Computed values

ωB97M-V//ωB97X-D3(BJ) run on gaseous Hf(NMe2)(OEt), name: (dimethylamido)(ethoxo)hafnium finished: Hf 6s weight in the hole orbital created by vertical ionization = 64 %, Hf 5d weight in the hole orbital created by vertical ionization = 28 %, weight of the vertical-ionisation hole orbital outside the span of the occupied free-atom shells = 5 %, RMS radius of the vertically ionized orbital = 1.9 Å